Calculated properties

cinnabar-type HgO (P3121)
functional: PBE+D3(BJ)
electron effective mass: 1.88 electron masses

FeGa3 (P42/mnm)
functional: vdW-DF-cx
remark: doubtful
electron effective mass: 0.99 electron masses

In2GaScN4 (Pm)
functional: GGA-PBEsol
electron effective mass: 0.17 electron masses

CaZnO2 (Cm)
functional: BLYP
electron effective mass: 0.33 electron masses

HfZr2TiO8 (I-42m), +3% [100] uniaxial strain
functional: GGA-PBEsol
electron effective mass: 2.78 electron masses

ordered PtSe0.25S1.75, two-dimensional crystal, isotropic in-plane strain of +2%
functional: GGA-PBE
electron effective mass: 0.53 electron masses

Ta3VO10 (Amm2)
functional: AM05
remark: doubtful
electron effective mass: 1.27 electron masses

Zn2Cd4SeTe5 (Pmm2)
functional: GLLB-SC
electron effective mass: 0.09 electron masses